Formula, System, Functional, Remark, Result
hydroxyl-terminated α-Al2O3(0001) at a bridging OH coverage of 15.3 nm⁻², "Al atom (in CH3Al; bonded to C, and to 3 O of the surface) of the adsorbed product of the step O-H* + O-AlMe2* → (O)2AlMe* + CH4 (earlier: AlMe3 monomer binds at O-H and loses Me as CH4), adsorption density 0.73 nm⁻²", HSE06 ΔSCF on r²SCAN+rVV10 geometries, "its lab check passed, but had no case like this; its calibration, in a metal, may not carry over; the product may have lower forms", "Al 2p3/2 binding energy (referenced to the vacuum level of the adsorbate-free surface, calibrated to one measured line) 77.32 eV"
AlN(0001) with a 3:4 ratio of adsorbed F to top-layer Al, "surface Al atom (bonded to 3 N, and to Cl of the adsorbate; 1.7 Å below the adsorbate-free surface's top heavy atom) beside reacted AlCl3 (split into AlCl2 (on Al and F) and Cl (on Al)), adsorption density 1.00 nm⁻²", PBEsol ΔSCF on r²SCAN+rVV10 geometries, "its lab check passed, but had no case like this; the slab has an unscreened polarization field; the slab's own field lowers the top's lines by roughly 0.55 eV against the substrate's; its calibration, in a metal, may not carry over; other products may be lower", "Al 2p3/2 binding energy (referenced to the vacuum level of the adsorbate-free surface, calibrated to one measured line) 79.73 eV"
bare RuAl(110), "surface Al atom (bonded to 6 Ru and 4 Al, and to Al of the adsorbate; 0.1 Å below the adsorbate-free surface's top heavy atom) beside intact adsorbed AlMeCl2, coverage 1.00 per nm²", PBEsol ΔSCF on r²SCAN+rVV10 geometries, "its lab check passed, but had no case like this; its calibration, in a metal, may not carry over; at best metastable, as a reacted form is lower", "Al 2p3/2 BE (vs. EF, one-point calibration to experiment) 71.84 eV"
OH-terminated amorphous InGaZnO4 (6.9 OH nm⁻²), "Al atom (in C2H6Al; bonded to 2 C, and to 2 O of the surface) of the adsorbed product of the step O-H* + AlMe3 → O-AlMe2* + CH4, adsorption density 0.86 nm⁻²", HSE06 ΔSCF on r²SCAN+rVV10 geometries, "its lab check passed, but had no case like this; one small patch, and a learned potential made the glass; the surface is metastable, as it has a lower form; its calibration, in a metal, may not carry over; the product may have lower forms", "Al 2p3/2 binding energy (referenced to the vacuum level of the adsorbate-free surface, calibrated to one measured line) 77.46 eV"
clean NiAl(110) slab, "surface Al atom (bonded to 6 Ni and 3 Al, and to F of the adsorbate; 0.2 Å above the adsorbate-free surface's top heavy atom) beside reacted ClF3 (split into Cl (on Al and Ni) and 3 × F (on Al)), adsorption density 1.08 nm⁻²", PBEsol ΔSCF on r²SCAN+rVV10 geometries, "its lab check passed, but had no case like this; its calibration, in a metal, may not carry over; other products may be lower", "Al 2p3/2 BE (vs. EF, one-point calibration to experiment) 72.64 eV"
amorphous SiO2 with 4.1 OH per nm², "Al atom (in C3H7AlO; bonded to O, and to 3 O of the surface) of the adsorbed product of the step O-H* + O-AlMe(OiPr)* → (O)2Al(OiPr)* + CH4 (earlier: AlMe2(OiPr) monomer binds at O-H and loses Me as CH4), coverage 0.69 per nm²", PBEsol ΔSCF on r²SCAN+rVV10 geometries, "its lab check passed, but had no case like this; one small patch, and a learned potential made the glass; the surface is metastable, as it has a lower form; its calibration, in a metal, may not carry over; the product may have lower forms", "Al 2p3/2 binding energy (referenced to the vacuum level of the adsorbate-free surface, calibrated to one measured line) 80.28 eV"
gaseous chlorodimethylaluminium (AlMe2Cl), "Al atom (bonded to 2 C and Cl), free molecule", RPBE ΔSCF on r²SCAN+rVV10 geometries, "its lab check passed, but lacked some of these elements; its calibration, in a metal, may not carry over", Al 2p3/2 photoelectron peak position on a vacuum-referenced binding-energy scale calibrated with one experimental line 80.34 eV
bare Al(111), "surface Al atom (bonded to 8 Al, and to O of the adsorbate; 0.3 Å above the adsorbate-free surface's top heavy atom; one of 2 alike) beside intact adsorbed acetic acid, coverage 0.91 per nm²", RPBE ΔSCF on r²SCAN+rVV10 geometries, "its lab check passed, but had no case like this", "Al 2p3/2 BE (vs. EF, one-point calibration to experiment) 72.92 eV; Al 2p3/2 chemical shift referenced to the substrate's own Al 2p3/2 line 0.27 eV"
bare Mo(110), "Al atom (bonded to O and 2 C, and to 2 Mo of the surface) of intact adsorbed AlMe2(OiPr), coverage 0.89 per nm²", RPBE ΔSCF on r²SCAN+rVV10 geometries, "its lab check passed, but had no case like this; its calibration, in a metal, may not carry over; at best metastable, as a reacted form is lower", "Al 2p3/2 BE (vs. EF, one-point calibration to experiment) 72.77 eV"